| formula | symmetry | experiment | functional | heat of formation [eV atom⁻¹] |
|---|---|---|---|---|
| Cd2Sb2O7 | Fd-3m | - | r2SCAN meta-GGA | -1.55 |
| Zn$_{3}$YAs$_{3}$ | P6$_{3}$/mmc, No. 194 | - | r2SCAN meta-GGA | -0.68 |
| BaGaBO$_{3}$F$_{2}$ | P6$_{3}$/m, No. 176 | - | r2SCAN meta-GGA | -3.06 |
| CsAu3S2 | P-3m1 | - | r²SCAN+rVV10 | -0.52 |
| InScZnS$_{4}$ | Imma, No. 74 | - | r2SCAN meta-GGA | -1.32 |
| PbNa$_{6}$O$_{5}$ | I4mm, No. 107 | - | r2SCAN meta-GGA | -1.43 |
| VO2 | C2/m | VO2 (P21/c): formation enthalpy = -715.94 kJ/mol (298 K) | r²SCAN+U | -2.45 |
| CuCaO$_{2}$ | Cmcm, No. 63 | - | r2SCAN meta-GGA | -1.99 |
| Ti5Se4 | I4/m | - | r2SCAN meta-GGA | -1.18 |
| CdHgSe$_{2}$ | Cm, No. 8 | - | r²SCAN+rVV10 | -0.47 |
| SrMg2F6 | P-31m | - | r2SCAN meta-GGA | -3.95 |
| EuNi2As2 | I4/mmm | - | r2SCAN meta-GGA | -0.79 |
| LaAl(BO3)2 | R-3 | - | r2SCAN meta-GGA | -3.15 |
| Mg2PdO4 | Cmmm | - | r2SCAN meta-GGA | -1.95 |
| CdLaCsTe$_{3}$ | Cmcm, No. 63 | - | r²SCAN+rVV10 | -1.37 |
| monoclinic NbTe$_{2}$ | - | - | r²SCAN+rVV10 | -0.55 |
| K$_{2}$VO$_{8}$P$_{2}$ | P4bm, No. 100 | - | r²SCAN+U | -2.57 |
| VF$_{5}$ | Pnma, No. 62 | formation enthalpy = -1481 kJ/mol (orthorhombic) | r²SCAN+rVV10 | -2.95 |
| MgVO$_{5}$As | P2$_{1}$2$_{1}$2$_{1}$, No. 19 | - | r2SCAN meta-GGA | -2.14 |
| ZnBa$_{2}$S$_{3}$ | Pnma, No. 62 | - | r²SCAN+rVV10 | -1.98 |
| monoclinic Ti$_{3}$Bi$_{4}$O$_{12}$ | - | - | r2SCAN meta-GGA | -2.29 |
| FeMg$_{2}$F$_{6}$ | P4$_{2}$/mnm, No. 136 | - | r²SCAN+U | -3.41 |
| TlF$_{3}$ | Pnma, No. 62 | formation enthalpy = -573 kJ/mol (orthorhombic) | r2SCAN meta-GGA | -2.01 |
| Sn$_{2}$BeMgP$_{4}$ | I$\bar{4}$, No. 82 | - | r2SCAN meta-GGA | -0.33 |
| perovskite NiLaO$_{3}$ | R$\bar{3}$c, No. 167 | - | r²SCAN+U | -2.48 |
| MnO$_{5}$Se | C2/c, No. 15 | - | r²SCAN+U | -1.06 |
| ZnY$_{2}$O$_{4}$ | C2/m, No. 12 | - | r2SCAN meta-GGA | -3.17 |
| Au$_{2}$HgF$_{8}$ | P4/mcc, No. 124 | - | r2SCAN meta-GGA | -1.34 |
| Sc$_{2}$SrSi$_{3}$O$_{10}$ | P2$_{1}$/m, No. 11 | - | r2SCAN meta-GGA | -3.39 |
| Ce$_{3}$B$_{2}$O$_{6}$Cl$_{3}$ | P6$_{3}$/m, No. 176 | - | r²SCAN+U | -3.22 |
| ZnMg$_{2}$P$_{2}$ | P3m1, No. 156 | - | r2SCAN meta-GGA | -0.64 |
| AgMg2GaSe4 | I-42m | - | r²SCAN+rVV10 | -0.98 |